Calculated properties

Formula; Symmetry; Theory; ΔH_mix relative to Sn3Si5 (Cm) and Ge3Si5 (Cm) [meV/atom]
SnGe2Si5; Cm; GFN1-xTB (tight binding); -54.98